crystal, case, functional, remark, "initial mean ICOHP of intact In–P backbonds, surface In later bonded to 1 added O [eV]", "⟨ICOHP⟩ of intact In–P backbonds, after modification, surface In with 1 added O [eV]"
"O-covered InP(110) at a coverage of 4.1 O atoms/nm², starting from the clean surface", 1.47 nm² surface cell, r²SCAN+rVV10, "a rebuilt layer, which a real surface needn't reach; from a provisional projection", -4.53, -4.75